Q: What does G0W0@r2SCAN give for delta1-MoN?
A: The G0W0 electron lifetime at 2 eV is 4.3 fs, the inelastic mean free path (IMFP) of 2 eV electrons from G₀W₀ is 1.5 nm, the inelastic mean free path (IMFP) of 5 eV electrons from G₀W₀ is 0.5 nm, the inelastic lifetime τ of 2 eV holes in the G0W0 approximation is 10.6 fs and the hole IMFP at 2 eV (G0W0) is 3.9 nm.

Task: estimate the r2SCAN result for N3Sc2Zr (space group C2/m, #12).
Answer: density 5.33 g/cm^3, decomposition energy (negative if stable) 1 meV/atom, crystal binding energy relative to isolated atoms 6.83 eV per atom and DOS(EF) 0.19 per eV per atom